DFT results

* the reaction SiHCl3* → SiCl3* + H* on Si-terminated TaSi2(10-12) precovered with 7.9 Si per nm², 1.53 nm² cell: rev-vdW-DF2 TS Si···H distance (bond cleavage) 1.58 Å, magnitude of the TS imaginary frequency with the slab atoms held fixed 117 1/cm, net atomic Bader charges summed over the adsorbate in the transition state -0.21 e, ZPE correction to the forward barrier -0.05 eV
* cyclo[CH(SiH2)CHCHCHCH](ads) → cyclo[CH(SiH)CHCHCHCH](ads) + H(ads) on Si/Ti-terminated TiSi2(131) (C54 structure, axes a < b < c): rev-vdW-DF2 TS Si···H distance (bond cleavage) 1.99 Å, magnitude of the TS imaginary frequency with the slab atoms held fixed 695 1/cm, net atomic Bader charges summed over the adsorbate in the transition state -1.58 e, ZPE correction to the forward barrier -0.08 eV
* reaction SiH2F* → SiHF* + H* on Si-terminated ZrSi2(021) (axes c < a < b): rev-vdW-DF2 TS Si···H distance (bond cleavage) 2.19 Å, magnitude of the TS imaginary frequency with the slab atoms held fixed 618 1/cm, net atomic Bader charges summed over the adsorbate in the transition state -0.56 e, ZPE correction to the forward barrier -0.10 eV
* the reaction SiH4* + I* → SiH3* + HI* on Si-terminated Mo3Si(110) precovered with 5.9 I per nm², 1.35 nm² cell: rev-vdW-DF2 TS Si···H distance (bond cleavage) 2.20 Å, H–I distance in the transition state, forming bond 1.80 Å, magnitude of the TS imaginary frequency with the slab atoms held fixed 124 1/cm, net atomic Bader charges summed over the adsorbate in the transition state -0.08 e, ZPE correction to the forward barrier -0.08 eV
* SiH* + * → H* + Si* on Ir(100), with * a surface site: rev-vdW-DF2 TS Si···H distance (bond cleavage) 1.56 Å, magnitude of the TS imaginary frequency with the slab atoms held fixed 842 1/cm, net atomic Bader charges summed over the adsorbate in the transition state 0.82 e, ZPE correction to the forward barrier -0.06 eV
* reaction SiH3N(CH3)2* → SiH2N(CH3)2* + H* on Si-terminated PtSi(011) (axes b < a < c) precovered with 3.8 N(CH3)2 per nm², in-plane cell area 1.58 nm²: rev-vdW-DF2 TS Si···H distance (bond cleavage) 1.61 Å, magnitude of the TS imaginary frequency with the slab atoms held fixed 354 1/cm, net atomic Bader charges summed over the adsorbate in the transition state -0.24 e, ZPE correction to the forward barrier -0.09 eV
* SiH3N(CH3)2* → SiH2N(CH3)2* + H* on Si-terminated IrSi(011) (b < a < c) with 7.6 Si nm⁻² preadsorbed, in-plane cell area 1.57 nm²: rev-vdW-DF2 TS Si···H distance (bond cleavage) 1.61 Å, magnitude of the TS imaginary frequency with the slab atoms held fixed 122 1/cm, net atomic Bader charges summed over the adsorbate in the transition state -0.29 e, ZPE correction to the forward barrier -0.06 eV
* the reaction SiH2Br2* → SiHBr2* + H* on Si-terminated HfSi(210) (axes b < c < a): rev-vdW-DF2 (remark: it probably has a faster way to split) TS Si···H distance (bond cleavage) 2.08 Å, magnitude of the TS imaginary frequency with the slab atoms held fixed 449 1/cm, net atomic Bader charges summed over the adsorbate in the transition state -1.06 e, ZPE correction to the forward barrier -0.08 eV